Computed values

## yttrium copper germanide Y3Cu4Ge2 (P-62m)
DFT-r2SCAN results
real part of the dielectric function at 633 nm: 5.2
ε_2 at 633 nm: 15

## intermetallic TiFeRh4Zn2 (P4/mmm)
DFT-r2SCAN results
spectral position of the reflectivity minimum: 620 nm
reflectance at the dip minimum: 55 %

## rubidium silver chromium oxide Rb3AgCr2O8 (P-3m1)
DFT-r2SCAN results
calculated energy gap: 2.66 eV

## intermetallic SrIr2InSn (P4/nmm)
DFT-r2SCAN results
Bader partial charge averaged over Sr sites: 1.44 e
Bader partial charge averaged over Ir sites: -1.22 e
Bader partial charge averaged over In sites: 0.50 e
Bader partial charge averaged over Sn sites: 0.51 e

## Cs2TeBr4Cl2 (I4/mmm)
r2SCAN+rVV10 results
shear elastic modulus: 8.6 GPa
Young's modulus: 21.8 GPa
Poisson's ratio σ: 0.26
ρ: 4.23 g/cm^3
bulk modulus B: 15.3 GPa
universal anisotropy factor A_U: 0.41

## intermetallic Sc4RhIr2Ga (R-3m)
DFT-r2SCAN results
calculated energy gap: 0.00 eV

## rubidium strontium plutonium oxide Rb4SrPu3O12 (Im-3m)
r2SCAN shifted to the HSE06 gap results
α_direct at λ = 589 nm: 0.00 per μm
ideal PCE at 0.5 μm absorber thickness (direct transitions only): 15.9 %

## lanthanum cobalt copper silicide LaCoCuSi2 (I-4m2)
DFT-r2SCAN results
atomic volume: 16.8 Å^3/atom